{"formula": "amorphous In-Ga oxide (In:Ga = 1:2)", "case": "O atom (bonded to 2 In and 1 Ga; 3.78 Å from the defect) at interstitial H (charge +1; as a hydroxyl; nearest metals Ga at 2.4 Å, In at 2.6 Å, Ga at 3.1 Å, Ga at 3.2 Å and In at 3.2 Å)", "xc": "HSE06 on r²SCAN geometries", "remark": "such values missed their lab check; a learned potential made the glass; includes a lasting rearrangement of the glass", "quadrupole coupling C_Q of ¹⁷O [MHz]": 4.53}
{"formula": "non-crystalline In–Ga–Zn oxide with [In]:[Ga]:[Zn] = 1:4:1", "case": "O atom (bonded to 1 In, 1 Ga and 1 Zn; 3.38 Å from the defect) at interstitial H (charge -1; as a hydroxyl; nearest metals Ga at 2.5 Å, In at 2.7 Å, In at 2.8 Å, In at 3.2 Å and Ga at 3.2 Å)", "xc": "LAK on r²SCAN geometries", "remark": "such values missed their lab check; a learned potential made the glass; metals trap two of the electrons, and in HSE06 such forms are almost never as stable as charge +1", "quadrupole coupling C_Q of ¹⁷O [MHz]": 4.46}
{"formula": "a-In-Ga-O (cation ratio In:Ga = 1:5)", "case": "O atom (bonded to 3 Ga; 2.43 Å from the defect) at an O vacancy with one H 3.2 Å away (charge -1; as H on metal; the missing O was bonded to 3 Ga; the metals nearest to the vacant site are Ga at 1.6 Å, In at 1.8 Å, Ga at 2.1 Å, Ga at 3.1 Å and Ga at 3.4 Å)", "xc": "HSE06 on r²SCAN geometries", "remark": "such values missed their lab check; a learned potential made the glass; metals trap two of the electrons, and in HSE06 such forms are almost never as stable as charge +1", "quadrupole coupling C_Q of ¹⁷O [MHz]": 6.66}
{"formula": "non-crystalline In–Ga–Zn oxide with [In]:[Ga]:[Zn] = 4:1:1", "case": "O atom (bonded to 3 In and 1 Zn at 2.04 to 2.36 Å), non-defective cell, melt-quench realization 6", "xc": "HSE06 on r²SCAN geometries", "remark": "such values missed their lab check; a learned potential made the glass", "quadrupole coupling C_Q of ¹⁷O [MHz]": 3.53}